Simulation summary

crystal  space group  case  method  result
Ti₃MgN₄  #221  -  r2SCAN, from the Fermi surface  mean intraband plasma frequency 5.61 eV
IrInS₃  #148  temperature: 300  Boltzmann equation in r2SCAN+rVV10  isotropically averaged lattice contribution to the thermal conductivity at 300 K (vdW-corrected r2SCAN) 8.9 W/mK; smallest principal value of the lattice thermal conductivity tensor at 300 K from the Boltzmann transport equation with r²SCAN 5.94 W/mK; lattice thermal conductivity anisotropy ratio κ_max/κ_min at 300 K (BTE, r2SCAN) 1.74; mean ratio of phonon line width to phonon frequency at 300 K (DFT-BTE, r2SCAN) 0.80 %; proportion of κL due to wave-like phonon tunnelling at 300 K (Boltzmann equation, r2SCAN) 1.00 %
scandium(III) sulfide (Sc₂S₃)  #12  temperature: 300  r2SCAN  maximum directional lattice thermal conductivity at 300 K from the Boltzmann transport equation with r2SCAN 8.16 W/mK; average lattice thermal conductivity κL at 300 K without isotope scattering (Boltzmann transport equation, r2SCAN) 5.13 W/mK; four-phonon scattering fraction for heat-carrying modes at 300 K from the Boltzmann transport equation with r2SCAN 5.9 %; Λ50 at 300 K (phonon BTE, r2SCAN) 35.8 nm; κL along a at 300 K (BTE, r2SCAN) 3.62 W/mK; lattice thermal conductivity along the b axis at 300 K (BTE, r2SCAN) 8.16 W/mK
Pd₂Mn  #71  compare: structure  LDA against the same structure relaxed again  LDA energy above the lower-energy polymorph in the trial report 26 meV/atom